Calculated properties

SiH2Me(NHMe), 150 °C by PBE-D3 => oxide-surface transition-state energy 0.22 eV, reaction energy ΔE on oxide -0.59 eV, log10 of the saturation exposure for the hole, in Pa·s 4.74
Me2N–GeMe3 precursor at a temperature of 250 °C by PBE-D3 => oxide-surface transition-state energy 0.00 eV, reaction energy ΔE on oxide -0.55 eV, base-10 logarithm of the selectivity for oxide 7.19, log10 of the coated area fraction on the slower surface -6.70
SiMe(C(F)(F)C(F)(F)F)F(NMe2), 100 °C by B3LYP-D3(BJ) => oxide-surface transition-state energy 0.25 eV, reaction energy ΔE on oxide -0.64 eV
B(tBu)(SMe)2, 280 °C by B3LYP-D3(BJ) => oxide-surface transition-state energy 0.40 eV, reaction energy ΔE on oxide -0.74 eV
GeMe3(NMe2), 330 °C by B3LYP-D3(BJ) => oxide-surface transition-state energy 0.00 eV, reaction energy ΔE on oxide -0.65 eV
SiMe2(CCC(F)(F)F)(NMe2), 200 °C by PBE-D3 => oxide-surface transition-state energy 0.24 eV, reaction energy ΔE on oxide -0.62 eV
BMe(CC(F)(F)F)Cl, 100 °C by PBE-D3 => oxide-surface transition-state energy 0.10 eV, reaction energy ΔE on oxide -0.39 eV, base-10 logarithm of the selectivity for oxide -3.93
SiH3N(CH3)2 at a temperature of 200 °C by B3LYP-D3(BJ) => oxide-surface transition-state energy 0.21 eV, reaction energy ΔE on oxide -0.63 eV